{"compound": "Cu2CdSnTe4", "space_group": "I-42m", "system": "+1.5% uniaxial strain along [100]", "method": "PET-MAD-S 1.6 (machine-learned potential)", "energy relative to the unstrained cell [meV/atom]": 0.621, "uniaxial stress, positive in tension [GPa]": 0.456}
{"compound": "InVSe2", "space_group": "P-6m2", "system": "+0.75% shear strain between [0001] and [1-100]", "method": "MACE-MPA-0 (machine-learned potential)", "energy relative to the unstrained cell [meV/atom]": 0.032, "shear stress [GPa]": 0.058}